First-principles data

## amorphous form of InGaZnO4, O atom (bonded to 2 Ga and 1 Zn; 2.64 Å from the defect) at an O vacancy (charge +2; the missing O was bonded to 2 In and 1 Zn; nearest metals Zn at 2.1 Å, In at 2.2 Å, In at 2.4 Å, Ga at 3.1 Å and Ga at 3.4 Å)
r2SCAN results
remark: such values missed their lab check; a learned potential made the glass
quadrupole coupling C_Q of ¹⁷O: 4.44 MHz
field-gradient asymmetry η: 0.39